DFT-HSE06 predicts that the neutral Pd_Lu defect in lutetium palladium arsenide LuPdAs in P31m, No. 157 (27-atom simulation cell) has a calculated gap between filled and empty levels of 0.000 eV.

WC predicts that the (110) face of Ta₃Pt₄ intermetallic in I4/mmm, No. 139 (11.9 Å thick) has a calculated band gap of 0.00 eV.